Calculated properties

Task: estimate the r2SCAN+SOC result for the (010) surface of La3Pd3Ge in Imm2 (4.3 Å film).
Answer: work function 3.0 eV

Task: estimate the mTASK result for Pt substituting for Co in Ru2IrCo in P-6m2 (25% Pt) (remark: doubtful).
Answer: cell spin magnetic moment 6.657 Bohr magnetons